single P atom adsorbed on Al(111) / r2SCAN+rVV10 / shortest interatomic distance to Al at the top of the lowest hopping barrier: 2.31 Å / height above the topmost atom of the clean surface at the saddle point of the lowest-barrier hop: 1.53 Å / adatom spin moment magnitude (Hirshfeld) at the lowest-barrier hopping saddle point: 0.00 Bohr magnetons